Within MACE-MPA-0 (machine-learned potential), Mn3Pd (Imm2) is found to have a lowest zone-center optical phonon frequency (negative if imaginary) of 92.22 cm-1.
Within DFT-r2SCAN, W2VMoS8 (Imm2) is found to have a D(E) averaged from about 0.4 eV below to about 0.4 eV above EF of 0.281 states/eV per atom.
Within r2SCANh, ordered Hf0.5Zr0.25Ti0.25O2 (P-42m) (+0.5% biaxial strain in the (001) plane) is found to have a calculated Eg of 4.80 eV.
InGa2Al3As6 (P3m1) was studied in r2SCAN+D3(BJ) (remark: doubtful: the cell may not be fully relaxed), where its calculated minimum direct band gap equals 1.018 eV.